Relaxed structures from a DFT study of these cases, among others:
- the reaction HCl(g) → HCl(surface, split or whole) on GaN(0001), with NH2 on three in four of the top Ga atoms and NH3 on the rest, after adsorbing 1.0 HCl per nm²
- the removal of one surface atom as NH3(g) on GaN(0001), with NH2 on three in four of the top Ga atoms and NH3 on the rest, after adsorbing 1.0 HCl per nm²
- the reaction HCl(g) → HCl(surface, split or whole) on GaN(0001), with NH2 on three in four of the top Ga atoms and NH3 on the rest, after adsorbing 1.9 HCl per nm²
- the removal of one surface atom as NH3(g) on GaN(0001), with NH2 on three in four of the top Ga atoms and NH3 on the rest, after adsorbing 1.9 HCl per nm²
- the reaction HCl(g) → HCl(surface, split or whole) on GaN(0001), with NH2 on three in four of the top Ga atoms and NH3 on the rest, after adsorbing 3.8 HCl per nm²
- the removal of one surface atom as NH3(g) on GaN(0001), with NH2 on three in four of the top Ga atoms and NH3 on the rest, after adsorbing 3.8 HCl per nm²
- the removal of one surface atom as GaCl3(g) on GaN(0001), with NH2 on three in four of the top Ga atoms and NH3 on the rest, after adsorbing 3.8 HCl per nm²
- the reaction HCl(g) → HCl(surface, split or whole) on GaN(0001), with NH2 on three in four of the top Ga atoms and NH3 on the rest, after adsorbing 5.7 HCl per nm²

They can include metastable forms and reference structures, such as a clean host or a free molecule. Learned potentials proposed many of the starting structures, and made any amorphous part.

The starting surface (Ga48H36N60), relaxed in r2SCAN+rVV10 with the first 57 atoms held:
144
Lattice="11.0056 0 0 -5.5028 9.5311 0 0 0 31" pbc="T T F"
H 1.828 0.011 2
H -0.904 1.588 2
H 1.828 3.165 2
H 7.331 3.188 2
H 4.598 4.766 2
H 7.33 6.342 2
H 1.828 6.365 2
H -0.904 7.942 2
H 1.828 9.52 2
N 7.339 0.003 3.02
N 4.586 1.588 2.954
N 10.085 1.588 3.02
N 1.836 3.18 3.02
N 7.339 3.174 3.02
N -0.917 4.766 2.954
N 4.582 4.766 3.02
N -3.667 6.357 3.02
N 1.836 6.351 3.02
N -0.921 7.943 3.02
N 4.586 7.943 2.954
N -3.667 9.528 3.02
Ga 3.708 0.068 3.603
Ga 0.917 1.588 3.64
Ga 6.342 1.589 3.604
Ga 3.708 3.109 3.603
Ga -1.795 3.245 3.604
Ga 0.839 4.766 3.603
Ga 6.42 4.766 3.64
Ga -1.795 6.286 3.603
Ga 3.708 6.422 3.603
Ga 0.917 7.943 3.64
Ga 6.342 7.943 3.603
Ga 3.708 9.463 3.604
N 3.668 0 5.56
N 9.171 0 5.56
N 0.917 1.589 5.56
N 6.42 1.589 5.56
N -1.834 3.177 5.56
N 3.668 3.177 5.56
N 0.917 4.766 5.56
N 6.42 4.766 5.56
N -1.834 6.354 5.56
N 3.668 6.354 5.56
N -4.586 7.943 5.56
N 0.917 7.943 5.56
Ga 1.834 0 6.198
Ga 7.337 0 6.198
Ga -0.917 1.589 6.198
Ga 4.586 1.589 6.198
Ga 1.834 3.177 6.198
Ga 7.337 3.177 6.198
Ga -0.917 4.766 6.198
Ga 4.586 4.766 6.198
Ga -3.669 6.354 6.198
Ga 1.834 6.354 6.198
Ga -0.917 7.943 6.198
Ga 4.586 7.943 6.198
N 1.836 0.003 8.144
N -0.912 1.586 8.137
N 4.586 1.586 8.146
N 1.83 3.172 8.136
N 7.337 3.183 8.137
N -0.919 4.766 8.146
N 4.592 4.765 8.136
N 1.832 6.36 8.136
N 7.334 6.354 8.144
N -0.915 7.94 8.144
N 4.587 7.944 8.146
N 1.829 9.528 8.137
Ga 9.164 0.004 8.781
Ga 0.917 1.588 8.803
Ga 6.427 1.593 8.782
Ga 3.665 3.182 8.776
Ga 9.171 3.169 8.781
Ga 0.923 4.766 8.776
Ga 6.421 4.766 8.803
Ga 3.667 6.348 8.776
Ga -1.84 6.356 8.791
Ga -4.582 7.947 8.791
Ga 0.916 7.944 8.803
Ga -1.833 9.526 8.791
N 9.155 0.005 10.723
N 0.917 1.586 10.742
N 6.432 1.6 10.723
N 3.662 3.185 10.713
N 9.175 3.161 10.722
N 0.927 4.767 10.713
N 6.422 4.766 10.742
N -1.845 6.35 10.745
N 3.665 6.345 10.713
N 0.915 7.944 10.742
N -4.584 7.954 10.745
N -1.825 9.524 10.745
Ga 4.592 1.602 11.285
Ga -0.908 4.753 11.285
Ga 4.57 7.941 11.285
Ga 1.844 0.015 11.404
Ga 7.322 0.003 11.398
Ga 10.093 1.575 11.398
Ga 1.832 3.179 11.392
Ga 7.347 3.188 11.398
Ga 4.585 4.762 11.391
Ga 1.838 6.355 11.39
Ga 7.32 6.355 11.403
Ga -0.91 7.926 11.404
N 7.178 0.073 13.312
N 1.983 0.167 13.307
N 10.104 1.418 13.312
N 4.644 1.698 13.276
N 1.734 3.199 13.304
N 7.482 3.279 13.312
N -0.851 4.663 13.276
N 4.62 4.668 13.304
N 1.903 6.435 13.303
N 7.118 6.408 13.306
N -0.851 7.729 13.307
N 4.46 7.938 13.276
H 4.692 2.703 13.537
H -0.003 4.122 13.537
H 3.565 7.475 13.534
H 5.483 1.181 13.589
H 3.785 1.287 13.649
H 1.842 2.222 13.587
H -1.717 4.192 13.589
H 5.411 5.251 13.585
H -0.779 5.614 13.646
H 1 6.827 13.585
H 5.245 7.4 13.65
H 4.484 8.922 13.59
H 8.034 0.456 13.704
H -0.067 1.87 13.676
H 9.35 1.978 13.701
H 7.372 2.348 13.707
H 2.557 3.646 13.697
H 6.678 3.782 13.678
H 3.821 5.156 13.698
H 1.883 5.5 13.7
H -3.666 7.316 13.695
H -1.748 7.484 13.706
H 1.659 8.655 13.678
H -2.857 9.049 13.711
H 1.114 0.095 13.824
H 7.628 5.706 13.831
H -0.478 8.517 13.825

The surface at one coverage (ClGa48H37N60), relaxed in r2SCAN+rVV10 with the first 57 atoms held:
146
Lattice="11.0056 0 0 -5.5028 9.5311 0 0 0 31" pbc="T T F"
H 1.828 0.011 2
H -0.904 1.588 2
H 1.828 3.165 2
H 7.331 3.188 2
H 4.598 4.766 2
H 7.33 6.342 2
H 1.828 6.365 2
H -0.904 7.942 2
H 1.828 9.52 2
N 7.339 0.003 3.02
N 4.586 1.588 2.954
N 10.085 1.588 3.02
N 1.836 3.18 3.02
N 7.339 3.174 3.02
N -0.917 4.766 2.954
N 4.582 4.766 3.02
N -3.667 6.357 3.02
N 1.836 6.351 3.02
N -0.921 7.943 3.02
N 4.586 7.943 2.954
N -3.667 9.528 3.02
Ga 3.708 0.068 3.603
Ga 0.917 1.588 3.64
Ga 6.342 1.589 3.604
Ga 3.708 3.109 3.603
Ga -1.795 3.245 3.604
Ga 0.839 4.766 3.603
Ga 6.42 4.766 3.64
Ga -1.795 6.286 3.603
Ga 3.708 6.422 3.603
Ga 0.917 7.943 3.64
Ga 6.342 7.943 3.603
Ga 3.708 9.463 3.604
N 3.668 0 5.56
N 9.171 0 5.56
N 0.917 1.589 5.56
N 6.42 1.589 5.56
N -1.834 3.177 5.56
N 3.668 3.177 5.56
N 0.917 4.766 5.56
N 6.42 4.766 5.56
N -1.834 6.354 5.56
N 3.668 6.354 5.56
N -4.586 7.943 5.56
N 0.917 7.943 5.56
Ga 1.834 0 6.198
Ga 7.337 0 6.198
Ga -0.917 1.589 6.198
Ga 4.586 1.589 6.198
Ga 1.834 3.177 6.198
Ga 7.337 3.177 6.198
Ga -0.917 4.766 6.198
Ga 4.586 4.766 6.198
Ga -3.669 6.354 6.198
Ga 1.834 6.354 6.198
Ga -0.917 7.943 6.198
Ga 4.586 7.943 6.198
N 1.834 0.006 8.139
N -0.914 1.593 8.135
N 4.581 1.594 8.138
N 1.829 3.181 8.142
N 7.336 3.174 8.136
N -0.917 4.766 8.143
N 4.588 4.764 8.135
N 7.338 6.346 8.14
N 1.836 6.352 8.141
N 4.587 7.941 8.14
N 1.831 9.528 8.143
N -0.913 7.941 8.158
Ga 3.672 0.007 8.765
Ga 9.179 0.005 8.772
Ga 0.913 1.599 8.793
Ga 6.411 1.594 8.788
Ga 3.662 3.184 8.797
Ga 9.169 3.178 8.797
Ga 0.913 4.768 8.811
Ga 6.415 4.753 8.795
Ga -1.833 6.348 8.777
Ga 3.674 6.348 8.792
Ga -4.582 7.94 8.772
Ga 0.923 7.933 8.776
N 9.193 0.009 10.713
N 3.607 0.118 10.702
N 0.908 1.604 10.732
N 6.406 1.584 10.728
N 3.657 3.199 10.731
N 9.164 3.164 10.729
N 6.41 4.739 10.725
N -1.9 6.244 10.719
N 3.693 6.352 10.729
N -4.577 7.941 10.715
N 1.057 7.932 10.722
N 0.91 4.777 10.753
H -1.45 7.03 11.182
H 0.15 7.937 11.183
H -1.439 8.866 11.164
Ga 7.38 0.042 11.31
Ga 4.59 7.94 11.341
Ga 1.786 0.019 11.35
Ga -0.913 1.603 11.401
Ga 4.591 1.66 11.432
Ga 1.837 3.185 11.411
Ga 7.343 3.168 11.418
Ga 4.586 4.766 11.416
Ga 7.283 6.325 11.366
Ga -0.916 4.708 11.45
Ga 1.889 6.31 11.452
N 7.308 0.091 13.296
N 10.079 1.431 13.295
N 4.584 1.782 13.319
N 7.38 2.932 13.3
N 1.794 3.086 13.322
N -1.167 4.763 13.319
N 4.712 4.871 13.304
N 7.166 6.343 13.308
N 2.025 6.514 13.336
N 4.703 8.103 13.283
N -3.64 9.452 13.303
H 6.426 5.631 13.497
Cl -0.898 7.968 13.453
H 4.51 9.115 13.463
H -2.648 9.298 13.516
H 7.372 1.103 13.558
H 3.632 1.952 13.631
H 1.002 3.636 13.648
H 0.915 9.208 13.599
H 1.637 0.851 13.665
H -0.105 1.838 13.73
H 9.264 1.904 13.679
H 6.43 2.919 13.665
H 2.609 3.558 13.705
H 7.891 3.69 13.744
H 4.713 3.948 13.729
H 3.985 5.429 13.736
H -2.944 6.005 13.671
H 1.179 6.974 13.67
H 3.958 7.532 13.695
H 2.545 9.099 13.749
H 4.832 0.9 13.756
H -0.966 3.898 13.804
H -0.679 5.523 13.78
H 1.997 5.601 13.781
Ga -4.551 7.938 14.139
N 6.349 7.987 15.981
H 6.627 7.132 16.444
H -4.137 8.74 16.413

The surface at one coverage (Cl2Ga48H38N60), relaxed in r2SCAN+rVV10 with the first 57 atoms held:
148
Lattice="11.0056 0 0 -5.5028 9.5311 0 0 0 31" pbc="T T F"
H 1.828 0.011 2
H -0.904 1.588 2
H 1.828 3.165 2
H 7.331 3.188 2
H 4.598 4.766 2
H 7.33 6.342 2
H 1.828 6.365 2
H -0.904 7.942 2
H 1.828 9.52 2
N 7.339 0.003 3.02
N 4.586 1.588 2.954
N 10.085 1.588 3.02
N 1.836 3.18 3.02
N 7.339 3.174 3.02
N -0.917 4.766 2.954
N 4.582 4.766 3.02
N -3.667 6.357 3.02
N 1.836 6.351 3.02
N -0.921 7.943 3.02
N 4.586 7.943 2.954
N -3.667 9.528 3.02
Ga 3.708 0.068 3.603
Ga 0.917 1.588 3.64
Ga 6.342 1.589 3.604
Ga 3.708 3.109 3.603
Ga -1.795 3.245 3.604
Ga 0.839 4.766 3.603
Ga 6.42 4.766 3.64
Ga -1.795 6.286 3.603
Ga 3.708 6.422 3.603
Ga 0.917 7.943 3.64
Ga 6.342 7.943 3.603
Ga 3.708 9.463 3.604
N 3.668 0 5.56
N 9.171 0 5.56
N 0.917 1.589 5.56
N 6.42 1.589 5.56
N -1.834 3.177 5.56
N 3.668 3.177 5.56
N 0.917 4.766 5.56
N 6.42 4.766 5.56
N -1.834 6.354 5.56
N 3.668 6.354 5.56
N -4.586 7.943 5.56
N 0.917 7.943 5.56
Ga 1.834 0 6.198
Ga 7.337 0 6.198
Ga -0.917 1.589 6.198
Ga 4.586 1.589 6.198
Ga 1.834 3.177 6.198
Ga 7.337 3.177 6.198
Ga -0.917 4.766 6.198
Ga 4.586 4.766 6.198
Ga -3.669 6.354 6.198
Ga 1.834 6.354 6.198
Ga -0.917 7.943 6.198
Ga 4.586 7.943 6.198
N 1.837 0.001 8.139
N 7.333 0 8.143
N -0.918 1.589 8.14
N 4.588 1.584 8.135
N 1.835 3.172 8.141
N 7.331 3.186 8.136
N -0.914 4.763 8.133
N 4.583 4.766 8.137
N -3.668 6.353 8.145
N 1.833 6.361 8.139
N -0.912 7.942 8.141
N 4.586 7.939 8.161
Ga 0.918 1.584 8.785
Ga 6.416 1.599 8.79
Ga 3.677 3.167 8.785
Ga 9.164 3.187 8.784
Ga 0.917 4.769 8.784
Ga 6.41 4.767 8.795
Ga -1.821 6.349 8.787
Ga 3.663 6.348 8.787
Ga -4.581 7.947 8.772
Ga 0.915 7.942 8.807
Ga -1.827 9.53 8.8
Ga 3.665 9.53 8.762
N 9.106 0.109 10.708
N 0.913 1.582 10.731
N 6.417 1.619 10.725
N 3.676 3.146 10.721
N 9.156 3.194 10.715
N 0.917 4.76 10.716
N 6.396 4.779 10.737
N 3.593 6.235 10.722
N -1.807 6.334 10.724
N -4.446 7.954 10.717
N -1.815 9.53 10.732
N 0.914 7.952 10.752
H 4.054 7.015 11.185
H 5.657 7.945 11.187
H 4.053 8.855 11.174
Ga -0.911 1.647 11.348
Ga 1.844 3.182 11.3
Ga -3.623 6.314 11.328
Ga 1.893 0.047 11.437
Ga 7.278 0.031 11.365
Ga 4.602 1.573 11.417
Ga 7.331 3.209 11.413
Ga -0.903 4.745 11.412
Ga 4.576 4.704 11.445
Ga 1.773 6.348 11.449
Ga -0.932 7.936 11.421
N 7.404 0.145 13.316
N 1.896 0.188 13.33
N 4.697 1.377 13.298
N 10 1.71 13.295
N 1.889 3.147 13.278
N 7.458 3.326 13.3
N -0.725 4.542 13.286
N 4.313 4.755 13.31
N -3.571 6.348 13.302
N 1.617 6.3 13.33
N -1.111 7.861 13.312
Cl 4.619 8.003 13.434
H -0.617 2.633 13.545
H 1.907 2.157 13.583
H 1.054 3.627 13.629
H 2.742 3.668 13.557
H 7.501 5.373 13.624
H -2.718 6.894 13.562
H 6.451 0.098 13.682
H -0.48 0.962 13.736
H 3.775 1.282 13.713
H 6.564 3.506 13.747
H -0.121 5.276 13.659
H 4.449 5.702 13.657
H 2.4 5.772 13.709
H 6.592 6.795 13.676
H -0.437 7.21 13.706
H 1.72 7.223 13.732
H -0.888 8.78 13.692
H 2.479 8.914 13.672
H -2.864 9.126 13.694
H -4.458 9.286 13.685
H 5.155 2.127 13.803
H -1.611 4.511 13.778
H 4.822 4.137 13.935
Ga 8.203 1.789 14.023
N 5.377 3.338 15.904
Cl 8.305 1.582 16.199
H 6.187 2.827 16.248
H 4.56 2.871 16.282
H 5.406 4.251 16.346

The surface at one coverage (Cl4Ga48H40N60), relaxed in r2SCAN+rVV10 with the first 57 atoms held:
152
Lattice="11.0056 0 0 -5.5028 9.5311 0 0 0 31" pbc="T T F"
H 1.828 0.011 2
H -0.904 1.588 2
H 1.828 3.165 2
H 7.331 3.188 2
H 4.598 4.766 2
H 7.33 6.342 2
H 1.828 6.365 2
H -0.904 7.942 2
H 1.828 9.52 2
N 7.339 0.003 3.02
N 4.586 1.588 2.954
N 10.085 1.588 3.02
N 1.836 3.18 3.02
N 7.339 3.174 3.02
N -0.917 4.766 2.954
N 4.582 4.766 3.02
N -3.667 6.357 3.02
N 1.836 6.351 3.02
N -0.921 7.943 3.02
N 4.586 7.943 2.954
N -3.667 9.528 3.02
Ga 3.708 0.068 3.603
Ga 0.917 1.588 3.64
Ga 6.342 1.589 3.604
Ga 3.708 3.109 3.603
Ga -1.795 3.245 3.604
Ga 0.839 4.766 3.603
Ga 6.42 4.766 3.64
Ga -1.795 6.286 3.603
Ga 3.708 6.422 3.603
Ga 0.917 7.943 3.64
Ga 6.342 7.943 3.603
Ga 3.708 9.463 3.604
N 3.668 0 5.56
N 9.171 0 5.56
N 0.917 1.589 5.56
N 6.42 1.589 5.56
N -1.834 3.177 5.56
N 3.668 3.177 5.56
N 0.917 4.766 5.56
N 6.42 4.766 5.56
N -1.834 6.354 5.56
N 3.668 6.354 5.56
N -4.586 7.943 5.56
N 0.917 7.943 5.56
Ga 1.834 0 6.198
Ga 7.337 0 6.198
Ga -0.917 1.589 6.198
Ga 4.586 1.589 6.198
Ga 1.834 3.177 6.198
Ga 7.337 3.177 6.198
Ga -0.917 4.766 6.198
Ga 4.586 4.766 6.198
Ga -3.669 6.354 6.198
Ga 1.834 6.354 6.198
Ga -0.917 7.943 6.198
Ga 4.586 7.943 6.198
N 1.829 0.006 8.138
N 4.581 1.589 8.149
N 10.088 1.581 8.145
N 1.833 3.177 8.141
N 7.334 3.18 8.147
N -0.913 4.771 8.133
N 4.593 4.762 8.141
N -3.671 6.358 8.134
N 1.84 6.35 8.134
N -0.914 7.945 8.139
N 4.581 7.941 8.144
N 1.836 9.524 8.146
Ga 0.915 1.595 8.794
Ga 6.419 1.585 8.77
Ga -1.824 3.185 8.777
Ga 3.663 3.186 8.79
Ga 0.915 4.768 8.79
Ga 6.424 4.779 8.801
Ga 3.673 6.346 8.792
Ga -1.835 6.359 8.835
Ga 0.913 7.927 8.766
Ga 6.417 7.941 8.777
Ga -1.839 9.52 8.756
Ga 3.672 9.524 8.799
N 3.603 0.062 10.719
N 0.907 1.598 10.736
N 6.415 1.582 10.732
N -1.82 3.171 10.715
N 3.656 3.178 10.738
N 0.912 4.766 10.733
N 3.69 6.328 10.726
N -1.838 6.365 10.724
N 1.001 7.912 10.706
N 6.41 7.951 10.719
N 6.423 4.778 10.754
N 3.66 9.507 10.765
H 0.041 7.773 11.035
H -1.518 8.703 11.052
Ga 4.582 1.612 11.326
Ga 7.354 3.197 11.301
Ga -0.944 4.825 11.299
Ga 1.77 0.008 11.361
Ga 7.331 0.004 11.361
Ga 10.081 1.584 11.394
Ga 1.812 3.185 11.411
Ga 4.605 4.749 11.426
Ga 1.88 6.307 11.412
Ga -3.612 6.385 11.354
Ga 4.593 7.91 11.375
N 7.447 2.908 13.232
N 9.924 1.666 13.269
N 1.629 3.287 13.306
N -0.894 4.757 13.318
N 4.584 4.872 13.32
N 1.986 6.506 13.28
N -3.606 6.595 13.291
N 4.745 7.72 13.335
N 1.674 9.286 13.297
N -3.687 9.527 13.33
H 8.374 2.412 13.41
H 6.694 2.283 13.524
H 4.572 6.695 13.466
H -2.633 6.838 13.521
H 2.019 8.307 13.455
H 0.678 9.164 13.524
Cl 4.557 1.586 13.572
H -0.082 4.18 13.588
H 1.868 4.234 13.593
H -2.706 9.524 13.622
H 1.423 0.872 13.669
H -0.314 2.182 13.693
H 3.97 4.165 13.709
H -0.772 5.708 13.705
H 2.726 5.996 13.748
H 9.867 0.809 13.807
H 2.271 2.69 13.818
H -1.701 4.37 13.802
H 5.463 4.699 13.802
H 1.146 6.531 13.848
H 3.993 8.177 13.839
H 7.375 3.662 13.941
H 7.222 5.757 13.853
H 7.509 0.379 14.075
Ga -4.593 8.089 14.287
Cl -0.835 7.748 14.403
N 7.516 1.085 15.787
Cl 7.126 4.488 15.786
H -2.583 7.696 15.787
Cl 5.2 9.47 15.845
N -3.587 7.553 15.946
H 7.387 2.076 15.992
H -3.713 6.544 16.137
H 8.408 0.813 16.19
H 6.794 0.584 16.294
H -3.905 8.102 16.737

The surface at one coverage (Cl6Ga48H42N60), relaxed in r2SCAN+rVV10 with the first 57 atoms held:
156
Lattice="11.0056 0 0 -5.5028 9.5311 0 0 0 31" pbc="T T F"
H 1.828 0.011 2
H -0.904 1.588 2
H 1.828 3.165 2
H 7.331 3.188 2
H 4.598 4.766 2
H 7.33 6.342 2
H 1.828 6.365 2
H -0.904 7.942 2
H 1.828 9.52 2
N 7.339 0.003 3.02
N 4.586 1.588 2.954
N 10.085 1.588 3.02
N 1.836 3.18 3.02
N 7.339 3.174 3.02
N -0.917 4.766 2.954
N 4.582 4.766 3.02
N -3.667 6.357 3.02
N 1.836 6.351 3.02
N -0.921 7.943 3.02
N 4.586 7.943 2.954
N -3.667 9.528 3.02
Ga 3.708 0.068 3.603
Ga 0.917 1.588 3.64
Ga 6.342 1.589 3.604
Ga 3.708 3.109 3.603
Ga -1.795 3.245 3.604
Ga 0.839 4.766 3.603
Ga 6.42 4.766 3.64
Ga -1.795 6.286 3.603
Ga 3.708 6.422 3.603
Ga 0.917 7.943 3.64
Ga 6.342 7.943 3.603
Ga 3.708 9.463 3.604
N 3.668 0 5.56
N 9.171 0 5.56
N 0.917 1.589 5.56
N 6.42 1.589 5.56
N -1.834 3.177 5.56
N 3.668 3.177 5.56
N 0.917 4.766 5.56
N 6.42 4.766 5.56
N -1.834 6.354 5.56
N 3.668 6.354 5.56
N -4.586 7.943 5.56
N 0.917 7.943 5.56
Ga 1.834 0 6.198
Ga 7.337 0 6.198
Ga -0.917 1.589 6.198
Ga 4.586 1.589 6.198
Ga 1.834 3.177 6.198
Ga 7.337 3.177 6.198
Ga -0.917 4.766 6.198
Ga 4.586 4.766 6.198
Ga -3.669 6.354 6.198
Ga 1.834 6.354 6.198
Ga -0.917 7.943 6.198
Ga 4.586 7.943 6.198
N 1.832 0.004 8.138
N 7.336 0 8.137
N -0.916 1.587 8.138
N 4.585 1.59 8.146
N 1.834 3.18 8.137
N 7.335 3.181 8.145
N -0.92 4.765 8.143
N 4.59 4.764 8.137
N 1.832 6.358 8.145
N 7.337 6.352 8.14
N -0.91 7.94 8.139
N 4.582 7.941 8.145
Ga 9.166 0.004 8.778
Ga 0.921 1.589 8.834
Ga 6.426 1.591 8.766
Ga 3.665 3.185 8.778
Ga 9.166 3.174 8.764
Ga 0.917 4.771 8.765
Ga 6.421 4.763 8.845
Ga 3.663 6.344 8.765
Ga -1.836 6.359 8.779
Ga -4.582 7.948 8.758
Ga 0.925 7.944 8.847
Ga -1.841 9.524 8.757
N 3.721 0.004 10.715
N 9.161 0.009 10.737
N 6.389 1.548 10.731
N 0.902 1.618 10.718
N -1.782 3.19 10.729
N 3.659 3.193 10.737
N 0.871 4.731 10.729
N 6.403 4.785 10.737
N -1.839 6.367 10.738
N 3.724 6.35 10.728
N 6.383 7.902 10.716
N 0.912 7.973 10.739
H 2.765 0.124 11.058
H 6.762 2.441 11.06
H 8.262 3.305 11.059
H 1.257 5.62 11.054
H 2.765 6.479 11.059
H -4.239 8.787 11.057
Ga -0.863 1.574 11.328
Ga 4.573 1.612 11.333
Ga 1.814 3.116 11.341
Ga 7.322 6.292 11.336
Ga -0.86 7.933 11.34
Ga 4.578 7.963 11.34
Ga 4.641 4.744 11.367
Ga -0.934 4.793 11.369
Ga 1.824 9.473 11.37
N 7.431 0.17 13.349
N -0.812 1.447 13.284
N 4.399 1.576 13.276
N 1.895 3.377 13.286
N -1.113 4.778 13.344
N -3.599 6.522 13.279
N -0.781 7.792 13.299
N 4.379 7.91 13.284
N 4.685 4.595 13.358
H 3.683 0.864 13.504
H 0.162 1.189 13.511
H 1.709 4.375 13.485
H 3.617 7.243 13.498
H -3.85 7.501 13.495
H 0.178 7.466 13.506
H 7.203 1.153 13.571
H -1.843 4.082 13.579
H 5.652 4.306 13.585
H 5.213 1.326 13.838
H -1.013 2.275 13.846
H 1.238 2.864 13.884
H -0.292 4.519 13.893
H 4.505 5.433 13.913
H 6.784 5.951 13.851
H 5.164 7.606 13.869
H -0.912 8.62 13.889
H 1.294 9.132 13.912
Ga 9.208 0.001 14.036
Ga 3.631 3.154 14.038
Ga -1.854 6.405 14.038
Cl -3.663 9.52 13.981
Cl 7.36 3.175 14.165
Cl 1.851 6.347 14.203
Cl 5.212 0.003 15.961
N 3.487 2.891 15.974
Cl 0.123 2.951 15.956
N -2.008 6.63 15.977
Cl 5.62 6.601 15.955
N 3.987 9.526 15.974
H 10.03 0.841 16.222
H 3.948 1.997 16.215
H 2.482 2.84 16.216
H -3.013 6.679 16.218
H -1.549 7.522 16.231
H 4.532 8.68 16.217
H 3.917 3.641 16.511
H -1.577 5.874 16.506
H 3.117 9.522 16.504

The surface at one coverage (Cl8Ga48H44N60), relaxed in r2SCAN+rVV10 with the first 57 atoms held:
160
Lattice="11.0056 0 0 -5.5028 9.5311 0 0 0 31" pbc="T T F"
H 1.828 0.011 2
H -0.904 1.588 2
H 1.828 3.165 2
H 7.331 3.188 2
H 4.598 4.766 2
H 7.33 6.342 2
H 1.828 6.365 2
H -0.904 7.942 2
H 1.828 9.52 2
N 7.339 0.003 3.02
N 4.586 1.588 2.954
N 10.085 1.588 3.02
N 1.836 3.18 3.02
N 7.339 3.174 3.02
N -0.917 4.766 2.954
N 4.582 4.766 3.02
N -3.667 6.357 3.02
N 1.836 6.351 3.02
N -0.921 7.943 3.02
N 4.586 7.943 2.954
N -3.667 9.528 3.02
Ga 3.708 0.068 3.603
Ga 0.917 1.588 3.64
Ga 6.342 1.589 3.604
Ga 3.708 3.109 3.603
Ga -1.795 3.245 3.604
Ga 0.839 4.766 3.603
Ga 6.42 4.766 3.64
Ga -1.795 6.286 3.603
Ga 3.708 6.422 3.603
Ga 0.917 7.943 3.64
Ga 6.342 7.943 3.603
Ga 3.708 9.463 3.604
N 3.668 0 5.56
N 9.171 0 5.56
N 0.917 1.589 5.56
N 6.42 1.589 5.56
N -1.834 3.177 5.56
N 3.668 3.177 5.56
N 0.917 4.766 5.56
N 6.42 4.766 5.56
N -1.834 6.354 5.56
N 3.668 6.354 5.56
N -4.586 7.943 5.56
N 0.917 7.943 5.56
Ga 1.834 0 6.198
Ga 7.337 0 6.198
Ga -0.917 1.589 6.198
Ga 4.586 1.589 6.198
Ga 1.834 3.177 6.198
Ga 7.337 3.177 6.198
Ga -0.917 4.766 6.198
Ga 4.586 4.766 6.198
Ga -3.669 6.354 6.198
Ga 1.834 6.354 6.198
Ga -0.917 7.943 6.198
Ga 4.586 7.943 6.198
N 1.834 0.003 8.144
N -0.915 1.588 8.145
N 4.588 1.59 8.142
N 1.836 3.171 8.137
N 7.334 3.175 8.14
N -0.918 4.766 8.137
N 4.583 4.765 8.142
N 1.832 6.353 8.146
N 7.333 6.353 8.137
N -0.913 7.944 8.144
N 4.584 7.943 8.141
N 1.833 9.526 8.139
Ga 3.666 0.006 8.764
Ga 0.923 1.587 8.774
Ga 6.423 1.587 8.838
Ga 3.666 3.171 8.781
Ga 9.164 3.182 8.759
Ga 0.918 4.762 8.832
Ga 6.421 4.759 8.761
Ga -1.838 6.349 8.77
Ga 3.663 6.357 8.769
Ga -4.585 7.949 8.832
Ga 0.924 7.937 8.778
Ga 3.663 9.525 8.779
N 0.884 1.629 10.74
N 6.408 1.566 10.73
N -1.792 3.166 10.721
N 3.663 3.164 10.743
N 0.888 4.721 10.716
N 6.381 4.805 10.714
N -1.847 6.345 10.725
N 3.736 6.343 10.731
N 6.407 7.939 10.725
N 0.883 7.991 10.74
N -1.778 9.521 10.73
N 3.658 9.523 10.739
H 6.777 3.924 11.049
H -2.742 9.397 11.048
H 1.257 0.731 11.056
H 8.254 3.037 11.051
H 2.784 6.239 11.088
H 1.275 7.116 11.094
Ga 4.643 1.602 11.344
Ga 10.074 1.567 11.345
Ga -0.874 4.781 11.326
Ga -3.693 6.424 11.318
Ga 4.638 7.963 11.345
Ga 7.325 0.07 11.364
Ga 1.825 3.248 11.357
Ga 4.583 4.733 11.364
Ga -0.927 7.909 11.353
N 9.927 1.602 13.309
N 4.705 1.716 13.323
N 1.933 3.04 13.324
N 4.446 4.732 13.326
N -0.849 4.913 13.296
N 7.363 6.166 13.259
N -1.134 7.912 13.304
N 4.697 8.117 13.312
N 1.918 9.454 13.337
H 7.16 5.17 13.442
H 5.667 2.018 13.542
H 1.674 2.072 13.549
H 0.115 5.191 13.532
H 3.727 5.441 13.539
H 5.662 8.388 13.54
H -1.838 8.625 13.538
H 9.206 2.3 13.559
H 1.586 8.526 13.621
Cl 1.886 6.387 13.68
H 6.874 0.613 13.845
H -0.231 1.852 13.809
H -1.051 4.071 13.828
H 6.707 6.683 13.849
H 4.528 0.867 13.856
H 1.329 3.646 13.882
H 5.261 4.985 13.885
H 4.528 7.28 13.871
H -0.333 8.118 13.911
Ga -1.91 6.317 14.037
Ga 9.18 0.003 14.096
Ga 3.692 3.147 14.108
Cl 7.385 3.188 14.087
Cl 1.873 0.034 14.159
Cl 5.524 6.477 15.946
N -2.12 6.235 15.968
H 1.582 0.709 16.122
Cl 0.18 3.891 16.16
H -3.118 6.283 16.221
Cl 0.054 8.516 16.154
Cl 9.141 0.124 16.259
Cl 3.721 3.067 16.264
H -1.703 5.364 16.315
H 3.281 6.441 16.383
H -1.58 7.024 16.362
H 1.863 5.5 16.475
H 1.714 7.169 16.472
H 0.858 2.088 16.788
N 2.323 6.374 16.776
N 1.159 1.096 16.989
H 0.328 0.536 17.197
H 1.841 1.076 17.74
H 2.392 6.381 17.789
